Relaxed structures from a DFT study of Te on As's site at the Ga core of the Frank partial of vacancy type in GaAs (F-43m)

They can include metastable forms and reference structures, such as a clean host or a free molecule. Learned potentials proposed many of the starting structures, and made any amorphous part.

The defect in the dipole's cell (As307Ga308Te, charge +1), relaxed in r2SCAN:
616
Lattice="21.3215 -21.2769 -1.8854 20.0624 21.2769 1.9412 0 0 16.0337" pbc="T T T"
As 23.969 -11.877 0.05
Ga 26.288 -11.049 0.028
As 26.293 -8.587 0.032
Ga 28.548 -7.637 0.001
As 33.073 -7.458 0.034
Ga 7.865 -6.64 0.044
As 28.533 -5.219 0.002
Ga 23.996 -4.554 0.027
As 7.915 -4.171 0.032
Ga 30.584 -3.901 0.025
As 35.286 -3.736 0.049
Ga 10.278 -3.618 -0.031
Ga 3.354 -2.956 0.031
As 24.049 -2.117 0.027
As 3.497 -0.472 0.043
As 37.716 -0.354 0.048
As 19.107 -18.342 0.091
Ga 21.495 -17.58 0.094
As 21.583 -15.118 0.073
Ga 23.94 -14.342 0.06
Ga 16.944 -14.104 0.077
As 16.998 -11.639 0.07
Ga 19.344 -10.953 0.065
Ga 12.429 -10.403 0.078
As 19.375 -8.502 0.062
As 12.445 -7.949 0.09
Ga 21.695 -7.761 0.051
Ga 14.812 -7.391 0.059
Ga 35.278 -6.264 0.051
As 21.699 -5.314 0.052
As 14.846 -4.96 0.061
Ga 17.189 -4.328 0.066
Ga 37.646 -2.85 0.055
As 17.241 -1.91 0.088
Ga 19.551 -1.169 0.066
Ga 12.701 -0.597 0.095
Ga 14.954 2.117 0.216
As 12.601 1.735 0.869
Ga 9.471 7.563 1.786
As 7.359 6.18 1.939
As 14.092 7.653 1.924
As 9.534 10.023 1.876
As 16.307 11.026 1.95
Ga 11.686 11.327 1.914
Ga 27.459 -14.297 2.035
As 27.473 -11.793 2.04
Ga 29.687 -10.634 2.015
As 29.765 -8.165 2.031
Ga 25.141 -7.792 2.04
Ga 31.894 -6.788 2.04
As 25.116 -5.335 2.042
Ga 27.402 -4.546 2.025
As 31.899 -4.265 2.039
As 4.505 -3.835 2.033
Ga 6.894 -3.167 2.034
Ga 34.073 -2.929 2.047
Te 27.74 -1.9 2.031
Ga 22.973 -1.233 2.047
As 7.173 -0.654 2.024
As 34.085 -0.309 2.041
Ga 4.814 0.316 2.021
Ga 31.896 0.966 2.03
As 22.975 1.186 2.045
Ga 25.278 1.949 2.032
As 4.969 2.817 2.011
As 32.152 3.459 2.022
Ga 7.375 3.603 2.018
Ga 34.539 4.028 2.024
As 25.301 4.356 2.023
As 18.535 4.525 2.044
Ga 27.646 4.924 2.02
Ga 20.821 5.307 2.026
As 34.648 6.515 2.013
As 27.724 7.357 2.005
As 20.844 7.745 1.993
Ga 30.103 7.864 2.008
Ga 23.157 8.484 1.997
Ga 16.336 8.584 1.963
As 30.123 10.32 1.999
As 23.187 10.926 1.983
Ga 25.526 11.606 1.989
Ga 18.612 11.867 1.964
As 25.562 14.053 1.978
As 18.637 14.323 1.955
Ga 20.977 15.105 1.966
As 21.045 17.564 1.959
As 22.681 -18.408 2.103
Ga 17.941 -17.489 2.094
As 25.118 -15.15 2.067
As 18.062 -15.012 2.081
Ga 20.423 -14.281 2.078
As 20.476 -11.818 2.068
As 13.546 -11.336 2.071
Ga 22.812 -11.055 2.056
Ga 15.898 -10.717 2.074
As 22.832 -8.597 2.054
As 15.921 -8.267 2.075
As 8.958 -7.566 2.055
Ga 18.267 -7.624 2.067
Ga 11.308 -6.963 2.064
As 18.291 -5.187 2.071
As 11.324 -4.48 2.07
Ga 20.602 -4.455 2.06
Ga 13.732 -4.115 2.067
As 20.677 -2.019 2.062
As 13.705 -1.72 2.075
Ga 16.08 -1.075 2.081
Ga 38.955 0.456 2.052
As 16.255 1.316 2.092
Ga 18.519 2.097 2.062
Ga 13.992 5.259 2.127
As 11.569 4.742 2.539
As 12.744 1.497 3.386
As 10.849 6.88 3.662
Ga 12.896 8.275 3.906
As 12.893 10.709 3.923
As 15.15 14.249 3.944
As 17.505 17.599 3.949
As 19.971 20.877 3.949
Ga 26.276 -11.048 4.046
As 26.285 -8.584 4.048
As 12.448 -7.936 4.045
Ga 28.523 -7.603 4.034
As 33.079 -7.471 4.04
Ga 30.583 -3.898 4.049
Ga 3.355 -2.96 4.029
As 3.502 -0.476 4.001
Ga 1.165 0.396 3.996
Ga 35.37 0.521 4.043
Ga 15.039 2.111 4.027
As 8.554 2.611 4.046
As 35.619 3.051 4.033
Ga 3.75 3.649 3.997
As 28.735 4.115 4.046
As 21.912 4.457 4.038
Ga 31.125 4.477 4.038
Ga 24.217 5.197 4.042
Ga 17.429 5.348 4.046
As 31.211 6.935 4.017
Ga 33.575 7.481 4.02
As 24.271 7.625 4
As 17.437 7.781 3.987
Ga 26.611 8.277 3.987
Ga 19.732 8.588 3.998
As 26.642 10.71 3.986
As 19.747 11.036 3.975
Ga 29.015 11.251 4
Ga 15.131 11.771 3.952
Ga 22.074 11.799 3.983
As 22.12 14.255 3.973
Ga 24.473 14.969 3.984
Ga 17.469 15.13 3.957
Ga 19.874 18.4 3.958
As 19.109 -18.342 4.102
Ga 21.497 -17.584 4.107
As 21.581 -15.12 4.085
Ga 23.937 -14.346 4.075
Ga 16.948 -14.103 4.083
As 23.961 -11.88 4.064
As 17.001 -11.639 4.076
Ga 19.347 -10.952 4.073
Ga 12.437 -10.39 4.06
As 19.377 -8.502 4.07
Ga 21.699 -7.762 4.062
Ga 14.812 -7.37 4.085
Ga 7.858 -6.636 4.059
Ga 35.28 -6.265 4.058
As 21.703 -5.315 4.062
As 28.519 -5.195 4.057
As 14.837 -4.933 4.094
Ga 24.001 -4.556 4.063
Ga 17.186 -4.325 4.077
As 7.9 -4.164 4.063
As 35.286 -3.736 4.051
Ga 37.645 -2.848 4.064
As 24.051 -2.118 4.065
As 17.242 -1.906 4.067
Ga 19.551 -1.163 4.058
Ga 12.707 -0.788 4.135
As 37.714 -0.352 4.055
Ga 8.246 0.11 4.148
As 30.555 0.519 4.065
As 26.394 1.175 4.059
As 19.557 1.266 4.093
Ga 21.851 2.026 4.056
As 15.169 4.504 4.087
Ga 10.268 -3.642 4.176
Ga 26.257 -1.183 4.243
Ga 29.667 -1.693 4.296
Ga 11.027 3.088 4.253
As 10.351 -1.224 4.816
Ga 28.617 1.831 4.821
Ga 9.558 7.319 5.787
As 9.6 9.87 5.833
As 7.347 6.142 5.901
As 13.993 7.523 5.939
Ga 11.686 11.305 5.924
Ga 27.493 -14.318 6.048
As 27.488 -11.81 6.037
Ga 29.717 -10.683 5.959
As 29.781 -8.203 6.01
Ga 31.903 -6.808 6.046
As 4.469 -3.85 6.042
Ga 4.666 0.336 6.031
As 4.952 2.819 6
As 32.163 3.433 6.04
Ga 7.376 3.595 6.018
Ga 34.538 4.032 6.038
As 25.339 4.362 6.035
Ga 27.673 5.068 6.027
Ga 20.804 5.298 6.043
As 34.652 6.516 6.027
As 27.711 7.463 6.013
As 20.856 7.738 5.999
Ga 30.107 7.888 6.014
Ga 16.248 8.516 5.98
Ga 23.166 8.485 6.002
As 30.133 10.339 6.007
As 23.188 10.925 5.989
As 16.282 10.979 5.962
Ga 25.532 11.587 5.996
Ga 18.591 11.844 5.975
As 25.562 14.039 5.99
As 18.627 14.307 5.964
Ga 20.97 15.097 5.972
As 21.044 17.559 5.963
As 22.693 -18.407 6.115
Ga 17.942 -17.486 6.103
As 25.136 -15.151 6.076
As 18.062 -15.008 6.091
Ga 20.422 -14.277 6.087
As 20.477 -11.813 6.078
As 13.538 -11.311 6.078
Ga 22.811 -11.047 6.068
Ga 15.899 -10.727 6.08
As 22.838 -8.587 6.065
As 15.924 -8.283 6.077
Ga 25.147 -7.774 6.053
As 8.973 -7.572 6.061
Ga 18.266 -7.628 6.076
Ga 11.358 -7.091 6.077
As 25.146 -5.32 6.059
As 18.288 -5.193 6.078
As 11.41 -4.664 6.084
Ga 20.598 -4.46 6.069
Ga 27.398 -4.394 6.053
As 31.914 -4.294 6.056
Ga 13.744 -4.011 6.101
Ga 6.836 -3.168 6.064
Ga 34.085 -2.947 6.058
As 20.642 -2.025 6.076
As 27.742 -1.96 6.071
As 13.854 -1.567 6.143
Ga 22.941 -1.251 6.074
Ga 16.202 -1.032 6.089
As 6.924 -0.638 6.084
As 34.134 -0.33 6.054
Ga 38.966 0.454 6.061
Ga 31.961 0.907 6.058
As 22.941 1.175 6.055
As 16.053 1.369 6.134
Ga 25.212 1.942 6.052
Ga 18.382 2.113 6.081
As 18.506 4.538 6.07
Ga 13.897 5.075 6.073
As 12.107 3.434 6.385
As 10.381 -1.189 7.342
Ga 28.618 1.839 7.291
As 10.705 6.859 7.844
Ga 12.829 8.198 7.936
As 12.875 10.661 7.935
Ga 26.288 -11.048 8.046
Ga 28.541 -7.628 8.025
As 28.516 -5.214 8.038
As 7.915 -4.171 8.049
Ga 30.562 -3.897 8.043
Ga 10.278 -3.618 7.985
Ga 3.355 -2.957 8.047
Ga 8.332 0.205 7.964
Ga 1.164 0.398 8.036
As 30.544 0.514 8.049
As 26.4 1.171 8.04
As 8.585 2.819 8.046
As 35.623 3.05 8.041
Ga 3.77 3.649 8.006
As 28.739 4.134 8.016
As 21.918 4.456 8.042
Ga 31.128 4.498 8.024
Ga 24.218 5.206 8.02
As 31.212 6.951 8.02
Ga 33.574 7.502 8.025
As 24.267 7.632 8.015
As 17.445 7.781 7.981
Ga 26.608 8.279 8.033
Ga 19.739 8.587 7.992
As 26.638 10.71 8.012
As 19.748 11.033 7.981
Ga 29.01 11.251 8.01
Ga 15.111 11.755 7.957
Ga 22.072 11.795 7.99
As 15.144 14.243 7.952
As 22.111 14.248 7.98
Ga 24.46 14.958 7.987
Ga 17.465 15.128 7.964
As 17.507 17.6 7.957
Ga 19.881 18.403 7.966
As 19.997 20.88 7.957
As 19.11 -18.341 8.108
Ga 21.496 -17.58 8.111
As 21.584 -15.117 8.09
Ga 23.941 -14.341 8.077
Ga 16.95 -14.097 8.094
As 23.969 -11.877 8.067
As 17.003 -11.633 8.088
Ga 19.348 -10.948 8.082
Ga 12.431 -10.399 8.095
As 26.293 -8.588 8.051
As 19.38 -8.497 8.08
As 12.446 -7.946 8.107
Ga 21.701 -7.755 8.07
As 33.079 -7.466 8.056
Ga 14.814 -7.389 8.076
Ga 7.865 -6.639 8.061
Ga 35.279 -6.264 8.07
As 21.708 -5.308 8.071
As 14.846 -4.958 8.078
Ga 24.005 -4.543 8.063
Ga 17.19 -4.327 8.085
As 35.286 -3.735 8.07
Ga 37.646 -2.849 8.074
As 24.108 -2.108 8.057
As 17.239 -1.909 8.109
Ga 29.58 -1.692 8.13
Ga 19.547 -1.167 8.093
Ga 26.364 -1.204 8.072
Ga 12.699 -0.596 8.111
As 3.498 -0.472 8.06
As 37.717 -0.353 8.067
Ga 35.372 0.52 8.064
As 19.563 1.262 8.055
Ga 21.856 2.025 8.059
As 15.11 4.52 8.117
Ga 17.384 5.352 8.079
Ga 14.953 2.117 8.233
Ga 10.728 4.352 8.163
As 12.599 1.735 8.887
Ga 9.472 7.56 9.804
As 14.092 7.652 9.939
As 9.535 10.019 9.894
Ga 11.688 11.321 9.932
Ga 29.687 -10.634 10.032
As 29.764 -8.168 10.048
Ga 27.411 -4.403 10.043
As 4.505 -3.835 10.05
As 27.734 -1.965 10.048
As 7.173 -0.654 10.04
Ga 4.814 0.316 10.038
Ga 31.895 1.015 10.048
Ga 25.286 1.969 10.05
As 4.969 2.817 10.028
As 32.166 3.493 10.039
Ga 7.375 3.602 10.035
Ga 34.552 4.041 10.041
As 25.299 4.372 10.04
Ga 27.645 4.938 10.037
Ga 20.819 5.31 10.043
As 7.359 6.179 9.956
As 34.656 6.525 10.03
As 27.725 7.368 10.022
As 20.843 7.747 10.01
Ga 30.103 7.875 10.025
Ga 23.155 8.49 10.014
Ga 16.336 8.583 9.979
As 30.124 10.328 10.016
As 23.186 10.93 9.999
As 16.308 11.025 9.966
Ga 25.527 11.607 10.006
Ga 18.613 11.867 9.981
As 25.563 14.054 9.995
As 18.638 14.322 9.972
Ga 20.978 15.105 9.983
As 21.046 17.564 9.976
As 22.681 -18.408 10.12
Ga 17.944 -17.487 10.111
As 25.118 -15.15 10.084
As 18.065 -15.009 10.098
Ga 20.426 -14.277 10.095
Ga 27.459 -14.297 10.052
As 20.48 -11.814 10.085
As 27.474 -11.793 10.057
As 13.548 -11.331 10.088
Ga 22.815 -11.048 10.073
Ga 15.901 -10.713 10.091
As 22.841 -8.588 10.071
As 15.923 -8.264 10.092
Ga 25.15 -7.774 10.057
As 8.958 -7.565 10.073
Ga 18.269 -7.621 10.084
Ga 11.308 -6.962 10.081
Ga 31.895 -6.793 10.057
As 25.151 -5.32 10.059
As 18.294 -5.185 10.088
As 11.323 -4.48 10.087
Ga 20.605 -4.451 10.077
As 31.893 -4.275 10.057
Ga 13.731 -4.114 10.084
Ga 6.894 -3.167 10.051
Ga 34.062 -2.928 10.064
As 20.689 -2.015 10.079
As 13.701 -1.72 10.092
Ga 22.993 -1.242 10.065
Ga 16.074 -1.074 10.098
As 34.074 -0.298 10.058
Ga 38.958 0.457 10.069
As 22.985 1.184 10.062
As 16.253 1.317 10.109
Ga 18.517 2.099 10.079
As 18.533 4.527 10.06
Ga 13.992 5.258 10.143
As 11.57 4.741 10.555
As 12.743 1.497 11.403
As 10.849 6.878 11.679
Ga 12.898 8.271 11.923
As 12.896 10.703 11.94
Ga 28.517 -7.595 12.044
Ga 3.355 -2.96 12.046
Ga 29.581 -1.69 11.963
Ga 26.367 -1.21 12.032
As 3.503 -0.476 12.018
Ga 1.166 0.396 12.013
As 30.546 0.514 12.047
Ga 15.038 2.112 12.044
As 35.624 3.053 12.048
Ga 3.75 3.649 12.014
As 31.213 6.949 12.034
Ga 33.578 7.487 12.037
As 24.269 7.633 12.017
As 17.437 7.781 12.004
Ga 26.61 8.281 12.005
Ga 19.732 8.589 12.015
As 26.642 10.713 12.004
As 19.748 11.037 11.993
Ga 29.016 11.253 12.018
Ga 15.133 11.769 11.969
Ga 22.074 11.8 12.002
As 15.152 14.248 11.961
As 22.12 14.255 11.991
Ga 24.474 14.969 12.001
Ga 17.47 15.129 11.974
As 17.507 17.598 11.966
Ga 19.876 18.4 11.975
As 19.973 20.876 11.966
As 19.109 -18.342 12.119
Ga 21.497 -17.584 12.124
As 21.581 -15.12 12.102
Ga 23.937 -14.345 12.092
Ga 16.948 -14.103 12.099
As 23.961 -11.879 12.08
As 17.002 -11.638 12.092
Ga 26.275 -11.048 12.062
Ga 19.348 -10.95 12.089
Ga 12.437 -10.39 12.077
As 26.284 -8.585 12.063
As 19.381 -8.499 12.087
As 12.448 -7.936 12.062
Ga 21.702 -7.757 12.076
As 33.084 -7.479 12.052
Ga 14.812 -7.37 12.101
Ga 7.857 -6.636 12.077
Ga 35.281 -6.265 12.073
As 21.711 -5.31 12.077
As 28.503 -5.192 12.056
As 14.837 -4.933 12.111
Ga 24.009 -4.545 12.061
Ga 17.185 -4.324 12.092
As 7.9 -4.164 12.081
Ga 30.56 -3.895 12.066
As 35.286 -3.735 12.063
Ga 37.645 -2.848 12.079
As 24.109 -2.11 12.069
As 17.238 -1.905 12.08
Ga 19.546 -1.161 12.065
As 37.716 -0.352 12.07
Ga 35.372 0.522 12.052
As 26.399 1.166 12.058
As 19.556 1.268 12.107
Ga 21.852 2.027 12.065
As 8.554 2.611 12.063
As 28.74 4.128 12.058
As 15.168 4.505 12.104
As 21.91 4.459 12.053
Ga 31.127 4.496 12.05
Ga 24.213 5.207 12.055
Ga 17.428 5.349 12.063
Ga 10.267 -3.643 12.194
Ga 12.705 -0.788 12.153
Ga 8.246 0.11 12.165
Ga 11.027 3.088 12.27
As 10.351 -1.224 12.834
Ga 28.618 1.837 12.8
Ga 9.559 7.317 13.803
As 9.601 9.867 13.848
As 7.347 6.142 13.918
Ga 11.688 11.299 13.939
Ga 29.717 -10.683 13.972
As 29.781 -8.203 14.015
Ga 31.903 -6.808 14.048
As 27.74 -1.961 14.038
Ga 4.666 0.337 14.048
Ga 31.961 0.906 14.041
Ga 25.212 1.941 14.045
As 4.952 2.819 14.017
As 32.163 3.433 14.039
Ga 7.375 3.595 14.036
Ga 34.538 4.032 14.049
As 25.339 4.361 14.04
Ga 27.673 5.068 14.041
As 34.653 6.517 14.043
As 13.993 7.522 13.958
As 27.711 7.463 14.03
As 20.855 7.738 14.016
Ga 30.107 7.888 14.034
Ga 16.248 8.515 13.998
Ga 23.166 8.485 14.022
As 30.132 10.339 14.026
As 23.188 10.925 14.008
As 16.283 10.979 13.98
Ga 25.532 11.587 14.015
Ga 18.591 11.844 13.993
As 25.562 14.039 14.008
As 18.628 14.307 13.981
Ga 20.971 15.097 13.99
As 21.044 17.559 13.98
As 22.692 -18.407 14.132
Ga 17.939 -17.488 14.119
As 25.136 -15.151 14.092
As 18.06 -15.009 14.107
Ga 20.42 -14.278 14.104
Ga 27.493 -14.319 14.065
As 20.476 -11.814 14.095
As 27.488 -11.811 14.053
As 13.535 -11.316 14.095
Ga 22.81 -11.048 14.084
Ga 15.896 -10.73 14.096
As 22.838 -8.588 14.081
As 15.922 -8.286 14.093
Ga 25.146 -7.775 14.067
As 8.972 -7.573 14.079
Ga 18.265 -7.629 14.091
Ga 11.357 -7.092 14.094
As 25.146 -5.32 14.066
As 18.287 -5.194 14.093
As 11.409 -4.665 14.101
Ga 20.597 -4.461 14.079
Ga 27.398 -4.394 14.056
As 31.914 -4.294 14.053
Ga 13.744 -4.011 14.118
As 4.469 -3.85 14.059
Ga 6.836 -3.168 14.082
Ga 34.085 -2.947 14.068
As 20.641 -2.026 14.076
Ga 22.941 -1.252 14.053
Ga 16.201 -1.032 14.104
As 6.924 -0.638 14.102
As 34.134 -0.33 14.062
Ga 38.966 0.454 14.076
As 22.94 1.174 14.064
Ga 18.382 2.113 14.095
As 18.505 4.538 14.087
Ga 13.897 5.074 14.091
Ga 20.804 5.298 14.059
As 13.854 -1.568 14.159
As 16.053 1.369 14.15
As 12.107 3.433 14.403
Ga 28.617 1.832 15.27
As 10.381 -1.189 15.36
Ga 29.668 -1.695 15.801
Ga 26.254 -1.179 15.862
As 10.705 6.86 15.861
Ga 8.333 0.205 15.981
As 30.553 0.519 16.031
As 26.394 1.179 16.038
Ga 3.77 3.649 16.023
As 28.735 4.12 16.027
Ga 31.125 4.479 16.036
Ga 24.222 5.196 16.034
As 31.211 6.937 16.036
Ga 33.571 7.496 16.042
As 24.269 7.624 16.032
As 17.446 7.78 15.999
Ga 12.829 8.198 15.954
Ga 19.739 8.586 16.01
As 12.874 10.661 15.953
As 26.638 10.706 16.03
As 19.748 11.032 15.998
Ga 29.01 11.249 16.028
Ga 15.111 11.756 15.974
Ga 22.072 11.794 16.008
As 15.144 14.243 15.968
As 22.111 14.248 15.998
Ga 24.46 14.958 16.005
Ga 17.465 15.128 15.981
As 17.507 17.6 15.972
Ga 19.881 18.403 15.982
As 19.997 20.88 15.974
Ga 1.163 0.398 16.053
Ga 35.371 0.52 16.073
As 19.563 1.26 16.069
Ga 21.855 2.024 16.067
As 8.586 2.819 16.063
As 35.619 3.048 16.055
As 15.11 4.52 16.135
As 21.92 4.455 16.057
Ga 17.384 5.351 16.097
Ga 26.609 8.274 16.052
Ga 10.728 4.352 16.18
